Computed values

Q: What does r2SCAN+rVV10//rev-vdW-DF2 give for the step from cyclo[C(CHC)CCCHCHCH]* and O* (initial state) to cyclo[C(CC)CCCHCHCH]* and OH* (final state) on the Mo(321) facet (remark: the same calculation in rev-vdW-DF2 missed its lab check)?
A: The activation energy relative to the separately adsorbed reactants is 1.94 eV.

Task: estimate the r2SCAN+rVV10//rev-vdW-DF2 result for the reaction Ru(Me-amd)* + O* → Ru* + CH3NC(CH3)(O)NCH3* on Ru(10-11) (Me-amd: N,N'-dimethylacetamidinate) (remark: the same calculation in rev-vdW-DF2 missed its lab check).
Answer: activation energy relative to the separately adsorbed reactants 2.38 eV